Calculated properties

crystal & symmetry & method & mass density [g/cm3] & mean nearest-neighbour (NN) spacing [Å] & a-axis length [Å] & unit cell dimension c [Å] & mean first-shell distance at the Lu site [Å] \\
\hline
FeLuBC & P4mm & PBEsol & 9.380 & 1.875 & 3.432 & 7.624 & 2.617 \\